Formula  Symmetry  Theory  Result
lithium tin arsenide LiSnAs  P6_3mc, No. 186  r²SCAN+rVV10  volume per atom 26 Å^3/atom
Ti-V-Cr compound TiV6Cr  Pm-3, No. 200  r2SCAN meta-GGA  density ρ 6.10 g/cm³; energy relative to the most stable decomposition products 103 meV atom⁻¹; cohesive energy (E_coh) 4.43 eV/atom; Fermi-level density of states 0.67 per eV per atom